According to DFT (r2SCAN), Ba2TlTaO6 in Fm-3m has a static dielectric constant of 41.4. At the r²SCAN+SOC level, Pt3Zn2Sb in P-3m1 shows a density of states within about 0.2 eV of the Fermi level of 0.291 states/eV per atom. According to DFT-PBEsol, VMn2 in C2/m has a formation energy of -0.14 eV/atom. As measured, unstrained ZnO (wurtzite, P63mc) has a band gap of 3.2 eV. According to hybrid DFT (HSE06), ZnO in P3m1 (-1.2% biaxial strain in the (0001) plane) has a calculated smallest direct gap of 2.428 eV, an energy relative to the unstrained cell of 2.756 meV/atom and a mean in-plane stress, positive in tension of -3.097 GPa. According to hybrid DFT (HSE06), LiScNiPb in F-43m (remark: doubtful: it includes the strain energy of another functional's geometry) has a formation energy of -0.50 eV/atom. According to DFT (r2SCAN), Y4ZrScZn6 in C2/m has a volume of 21.2 Å³/atom. In experiments on unstrained CaMgC2O6 (dolomite, R-3), a = 4.806, c = 16.006 Å and the density is 2.86 g/cm³ (298 K, specific gravity). At the DFT (r2SCAN) level, dolomite CaMgC2O6 (+1% uniaxial strain along [0001]) shows a lattice constant a of 4.807 Å, a lattice constant c of 16.06 Å, a density of 2.859 g/cm³, a mean distance to the nearest neighbour of 1.479 Å, a shortest distance from O to its first shell of neighbours of 1.290 Å and a longest distance from O to its first shell of neighbours of 1.290 Å. Experimentally, BN (F-43m) has a bulk modulus of 369 GPa (cubic). At the DFT-PBEsol level, c-BN shows a bulk modulus of 387 GPa. At the DFT-PBEsol level, Rb2RuClBr5 in I4mm (on the lattice of Cs2RuClBr5) shows a net magnetic moment of 0.22 μB/atom. According to rVV10, Te4Sb3AsCl4 in Cm (-3% biaxial strain in the (001) plane) has a longest distance from Te to its first shell of neighbours of 3.143 Å and a strain normal to the (001) plane of 3.561 %. At the DFT (r2SCAN) level, TiPt6Pd in P4/mmm (+1% biaxial strain in the (001) plane) shows a volume of 15.2 Å³/atom. According to DFT (r2SCAN), Ba4Se2STe in Pmmm has a formation energy of -2.31 eV/atom. At the DFT (r2SCAN) level, SrSnO3 in R-3 shows a formation energy of -2.45 eV/atom. At the PBEsol+U level, La2YCu3O6 in C2/m (remark: doubtful) shows a mean electron effective mass of 0.80 m_e. At the DFT-PBEsol level, Mg2Zn2STe3 in Pmm2 shows a lowest optical phonon at the zone centre (negative if imaginary) of 43.84 cm⁻¹. According to PET-OMat-S (machine-learned potential), TaNb3Mo4 in Pmmm has a bulk modulus of 214 GPa. At the PBEsol+D3 level, K2CsSbO4 in I-4 shows a mean electron effective mass of 0.46 m_e. At the DFT-PBEsol level, Sc5AuS8 in F-43m shows a hole mass (harmonic mean over directions) of 0.708 m_e, a shear modulus (Hill average) of 20.64 GPa, a Young's modulus (Hill average) of 57.18 GPa, an elastic constant C11 of 102.3 GPa and an elastic constant C12 of 73.23 GPa. According to MACE-MPA-0 (machine-learned potential), HfRh2Cu in P4/mmm has a shear modulus (Hill average) of 97.54 GPa, a Young's modulus (Hill average) of 253.4 GPa, an elastic constant C11 of 310.2 GPa, an elastic constant C12 of 147.2 GPa, an elastic constant C13 of 170.7 GPa and an elastic constant C33 of 296.4 GPa. At the DFT (LDA) level, L12 Pt3Cd (-1.6% biaxial strain in the (001) plane) shows a density of states within about 0.2 eV of the Fermi level of 0.862 states/eV per atom, a mean Fermi velocity of 4.547 10⁵ m/s, an energy relative to the unstrained cell of 5.155 meV/atom and a mean in-plane stress, positive in tension of -3.667 GPa. At the PET-OMAD-S (machine-learned potential) level, Ti2Sn in P6_3/mmc (remark: without LO-TO splitting) shows a highest zone-center phonon frequency of 290 cm-1. At the PBEsol+SOC level, Ru6ZnSi in P4/mmm shows a density of states within about 0.2 eV of the Fermi level of 1.087 states/eV per atom. At the PBEsol+D3 level, AgAuAl2O4 in P-6m2 (+2% uniaxial strain along [0001]) shows an energy relative to the unstrained cell of 6.425 meV/atom and a uniaxial stress, positive in tension of 9.338 GPa. According to DFT-PBEsol, NaIn2GaBr4 in P2/m has a transverse speed of sound in a polycrystal of 1.336 km/s and an elastic Debye temperature of 142.4 K. At the DFT-PBEsol level, Al4PSb3 in P-4m2 (remark: without LO-TO splitting) shows a highest zone-center phonon frequency of 376 cm-1. According to DFT-PBEsol, MgSc2Hf in Cmmm (remark: doubtful: it relaxed to a cell whose proportions differ from the given one's by over 8%) has a volume of 22.6 Å³/atom. At the DFT-PBEsol level, VWGe4 in C2/m shows a volume of 14.6 Å³/atom. At the DFT (r2SCAN) level, GaAl3As3Sb in Cm (-0.5% biaxial strain in the (100) plane) shows a lowest optical phonon at the zone centre (negative if imaginary) of 60.90 cm⁻¹. According to DFT-PBEsol, Y3MoO6 in R-3 has a volume of 13.8 Å³/atom. At the PET-OMat-S (machine-learned potential) level, MgHfFe4 in F-43m shows a lowest optical phonon at the zone centre (negative if imaginary) of 145.3 cm⁻¹. According to hybrid DFT (HSE06), Ti2PdSb3 in P-4m2 has a calculated band gap of 0.00 eV. At the r²SCAN+rVV10 level, BiSbSeTe2 in P2/m (-1.5% uniaxial strain along [010]) shows a volume of 31.9 Å³/atom.